{"formula": "hexagonal FeIr2Ni", "sg": "P-6m2, no. 187", "case": "at the lattice parameters of FeCo2Ni", "xc": "revPBE", "density of states within about 0.2 eV of the Fermi energy [states/eV per atom]": 1.141, "mean Fermi speed [10⁵ m/s]": 3.603}
{"formula": "tetragonal Cd3NiO4", "sg": "I4mm, no. 107", "xc": "rVV10", "remark": "doubtful", "density of states within about 0.2 eV of the Fermi energy [states/eV per atom]": 0.106}
{"formula": "Mo7Ir3", "sg": "P3m1", "xc": "DFT (PBEsol)", "density of states within about 0.2 eV of the Fermi energy [states/eV per atom]": 0.908}
{"formula": "monoclinic TiMoS4", "sg": "P2/m, no. 10", "case": "under biaxial strain of +3% in the (001) plane", "xc": "DFT (PBEsol)", "density of states within about 0.2 eV of the Fermi energy [states/eV per atom]": 0.636}
{"formula": "rhombohedral NiIr", "sg": "R-3m, no. 166", "xc": "DFT (PBE)", "density of states within about 0.2 eV of the Fermi energy [states/eV per atom]": 1.508, "mean Fermi speed [10⁵ m/s]": 3.506}
{"formula": "HfZrC2", "sg": "R-3m", "xc": "revPBE", "density of states within about 0.2 eV of the Fermi energy [states/eV per atom]": 0.142}
{"formula": "PbGeS2Se2", "case": "atomically thin sheet", "xc": "DFT (PBEsol)", "density of states within about 0.2 eV of the Fermi energy [states/eV per atom]": 0.267, "average in-plane Young's modulus of the sheet [N/m]": 43.79}
{"formula": "HfSi", "sg": "Cmmm", "case": "on the lattice of TiSi", "xc": "DFT (PBE)", "density of states within about 0.2 eV of the Fermi energy [states/eV per atom]": 0.321, "mean Fermi speed [10⁵ m/s]": 6.800, "arithmetic mean of the Voigt and Reuss shear moduli [GPa]": 92.65, "Young's modulus (Voigt–Reuss–Hill average) [GPa]": 246.8, "ν_VRH": 0.332, "vL (polycrystal) [km s⁻¹]": 5.598}
{"formula": "monoclinic Bi4SeTe5", "sg": "Cm, no. 8", "case": "P = 4 GPa", "xc": "r²SCAN+D3(BJ)", "density of states within about 0.2 eV of the Fermi energy [states/eV per atom]": 0.035}
{"formula": "trigonal Co2NiAl3", "sg": "P-3m1, no. 164", "xc": "LDA (VWN)", "density of states within about 0.2 eV of the Fermi energy [states/eV per atom]": 0.693, "spin polarization near the Fermi level [%]": -1.56, "maximum local spin moment [μ_B]": 0.302}
{"formula": "TaAgO3", "sg": "Pm-3m", "xc": "DFT (PBEsol)", "density of states within about 0.2 eV of the Fermi energy [states/eV per atom]": 1.305}
{"formula": "Ta2MoN3", "sg": "P-6", "xc": "WC", "density of states within about 0.2 eV of the Fermi energy [states/eV per atom]": 0.437}